r²SCAN predicts that Cu8Si in I4/mmm, no. 139 has a real part of the relative permittivity at 633 nm of -14 and a dielectric loss factor ε″ at 633 nm wavelength of 6.3.
r2SCAN+rVV10 gives Ba4PbTeBr2 in P2/m a real part of the relative permittivity at 633 nm of 5.0 and a dielectric loss factor ε″ at 633 nm wavelength of 4.6.
r²SCAN gives Y2PdCu in P2_1/m, no. 11 a real part of the relative permittivity at 633 nm of -5.5 and a dielectric loss factor ε″ at 633 nm wavelength of 12.
r²SCAN gives Pt5Ge in C2/m, no. 12 a real part of the relative permittivity at 633 nm of -10 and a dielectric loss factor ε″ at 633 nm wavelength of 26.